First-principles data

## monoclinic Al1 Be1 Re3 Si4 in Cm
r²SCAN results
ΔHf: -0.46 eV per atom

## AlBr2F in Cmc21
HSE06 results
computed VBM–CBM gap: 5.52 eV

## rhombohedral Li1 O3 V1 in R3c
GGA-PBE results
total magnetic moment per atom: 0.00 Bohr magnetons per atom

## orthorhombic Cd2 Cs1 Cu1 Te3 in Ama2
HSE06 results
computed VBM–CBM gap: 0.95 eV

## hexagonal Ba1 Bi1 Na1 in P-62m, temperature: 300
Boltzmann equation in PET-MAD, on a structure that the potential relaxed and DFT didn't results
MLIP-BTE ⟨κ_lat⟩ at 300 K: 1.64 W m⁻¹ K⁻¹
lattice thermal conductivity along the most conductive direction at 300 K from the Boltzmann transport equation with a machine-learned potential: 2.09 W m⁻¹ K⁻¹
lattice thermal conductivity along the least conductive direction at 300 K (BTE, machine-learned potential): 1.42 W m⁻¹ K⁻¹
lattice thermal conductivity anisotropy ratio κ_max/κ_min at 300 K (BTE, machine-learned potential): 1.46
average isotopically pure lattice thermal conductivity at 300 K (BTE, machine-learning potential): 1.65 W m⁻¹ K⁻¹
mean ratio of phonon linewidth to phonon frequency at 300 K from the Boltzmann equation with MLIP force constants: 1.7 %

## PdPtP4 in P21/c
derived from perturbation theory for the dielectric response (r²SCAN) results
maximum principal refractive index n_max: 4.98
average Pd BEC: -1.31 e

## tetragonal Cu2 Na1 Se4 Ta1 in P-42m
r²SCAN+rVV10 results
static relative permittivity: 6.3

## Zr3TiGe2O12 in C2
DD-r²SCANH with spin-orbit coupling results
computed VBM–CBM gap: 5.69 eV

## InRhTe2 in P-3m1
r²SCAN results
minimum over directions of the r2SCAN phonon-limited resistivity ρ at 300 K: 32.86 micro-ohm cm
maximum-to-minimum directional resistivity ratio from the r²SCAN functional: 1.92
Ziman resistivity ρe-ph at T = 77 K (r²SCAN): 8.41 micro-ohm cm
phonon-limited (1/ρ)(dρ/dT) at T = 300 K from r2SCAN: 0.34 % per K
Drude scattering time τ at 300 K: 10.3 fs
r2SCAN plasma frequency: 3.48 eV

## K2BaMo2O8 in R-3m
r²SCAN results
computed VBM–CBM gap: 4.89 eV

## orthorhombic Ca1 Nb2 O4 in Pbcm
r²SCAN results
electron DOS mass: 2.14 m_0
minimum directional electron effective mass: 0.96 m_0
heaviest principal electron mass: 1.77 m_0
CB to CB+1 separation ΔE at the CBM k-point: 0.37 eV
hole density-of-states effective mass: 0.70 m_0
mh* along the lightest direction: 0.61 m_0

## rhombohedral B2 Hf1 O6 Yb1 in R-3, temperature: 300
Boltzmann equation in PET-OMat (on a structure that the potential relaxed and DFT didn't) results
MLIP-BTE ⟨κ_lat⟩ at 300 K: 5.20 W m⁻¹ K⁻¹
lattice thermal conductivity along the most conductive direction at 300 K from the Boltzmann transport equation with a machine-learned potential: 5.90 W m⁻¹ K⁻¹
lattice thermal conductivity along the least conductive direction at 300 K (BTE, machine-learned potential): 4.90 W m⁻¹ K⁻¹
lattice thermal conductivity anisotropy ratio κ_max/κ_min at 300 K (BTE, machine-learned potential): 1.21
average isotopically pure lattice thermal conductivity at 300 K (BTE, machine-learning potential): 5.30 W m⁻¹ K⁻¹
mean ratio of phonon linewidth to phonon frequency at 300 K from the Boltzmann equation with MLIP force constants: 2.2 %

## HfSn2S6 in P-31m
r²SCAN+rVV10 results
computed difference between the minimum direct gap and the fundamental band gap of the freestanding monolayer: 0.10 eV
monolayer ionization potential: 7.20 eV
vacuum level difference across the freestanding monolayer: 0.00 eV
computed band gap increase from bulk to freestanding monolayer: 0.47 eV
net magnetic moment per unit area of a freestanding monolayer: 0 μB per nm²

## hexagonal Ba1 Ni1 P1 in P63/mmc
r²SCAN+rVV10 results
cell volume per atom: 21.7 Å³/atom

## rhombohedral Al1 Li3 Pd1 in R-3m
r²SCAN results
computed VBM–CBM gap: 0.00 eV

## orthorhombic Ca1 Sn1 in Cmcm
r²SCAN results
lowest principal plasma energy: 2.29 eV
solar absorptance of a flat surface: 59 %
localised surface plasmon Q factor (−ε1/ε2) for 633 nm light: 0.00
power reflection coefficient at 633 nm: 45 %
T_vis (daylight, 10 nm thick film): 23 %
absolute reflectance anisotropy between polarizations at 633 nm: 12 points

## monoclinic Hg2 Lu1 Na1 O4 in P2/c
r²SCAN results
mass density: 8.48 g/cm³
signed distance to the hull of all other phases (positive above): 9 meV per atom
atomization energy per atom: 3.97 eV per atom

## Pt5SnGe in P4/mmm
r²SCAN results
total magnetic moment per atom: 0.00 Bohr magnetons per atom

## tetragonal Ba2 Cl1 In1 O3 in P4/nmm
HSE06 results
computed VBM–CBM gap: 3.48 eV

## trigonal Ac2 Cs1 Na1 O4 in P3m1
GGA-PBEsol results
cell volume per atom: 19.8 Å³/atom

## rhombohedral Bi2 Ca1 K4 in R-3m
r²SCAN+rVV10 results
ΔHf: -0.52 eV per atom

## monoclinic Al1 Ge1 Se1 in P2/m
HSE06+D3 results
computed minimum vertical gap between the valence and conduction bands: 1.32 eV
mass density: 4.16 g/cm³
signed distance to the hull of all other phases (positive above): 38 meV per atom

## orthorhombic Cs1 N1 O3 in Pmmn
r²SCAN+rVV10 results
signed distance to the hull of all other phases (positive above): -148 meV per atom

## HfRh6Si4 in P-6m2
isotropic Eliashberg theory in PBEsol results
superconducting critical temperature Tc from the isotropic Eliashberg equations: 0.0 K

## tetragonal B5 C1 K1 in P4/nmm
r²SCAN results
static relative permittivity: 6.8

## monoclinic As1 P1 S3 in C2
r²SCAN results
high-frequency dielectric constant: 6.11

## trigonal As2 Cl9 Rb3 in P-3m1
HSE06 results
computed VBM–CBM gap: 3.06 eV

## rhombohedral Fe1 In1 O4 Zn1 in R3m
HSE06 results
computed VBM–CBM gap: 3.01 eV

## tetragonal Ir5 P1 Sc1 in P4/mmm
r²SCAN results
total magnetic moment per atom: 0.00 Bohr magnetons per atom

## rhombohedral BaTiO3 in R3m
r²SCAN results
static relative permittivity: 38.9
measured: static permittivity 500 (trigonal, 173 to 203 K, approximate, below 1e8 Hz)

## orthorhombic Bi2 F7 Rb1 in Cmcm
r²SCAN results
high-frequency dielectric constant: 2.62
lowest optical phonon frequency at Γ: 8 1/cm
max. Gamma-point phonon frequency (incl. LO/TO splitting): 474 1/cm
wavenumber of the lowest infrared-active vibration: 58 1/cm
static birefringence Δn(0): 2.52

## tetragonal Li4 Tl1 in I4/m
r²SCAN results
cell volume per atom: 18.7 Å³/atom